| Compound | Case | Functional | Remark | Quadrupole interaction constant C_Q of the ⁷¹Ga nucleus [MHz] |
|---|---|---|---|---|
| amorphous InGaZnO4 of low density (5.53 g/cm³) | Ga atom (bonded to 4 O at 1.85 to 1.87 Å), defect-free, quenched sample 4 | r²SCAN with semicore states | such values missed their lab check; a learned potential made the glass; the sign means little, as η is near 1 | 8.3 |